compound & space group & case & functional & remark & formation enthalpy [eV] \\
\hline
RhNi3Se8 & P-3m1 & neutral Se vacancy (next to 2 Ni and 1 Rh), 36-atom cell, from the pure elements & SevenNet-l3i5 (machine-learned potential) & doubtful: it includes the strain energy of another functional's geometry & 0.90 \\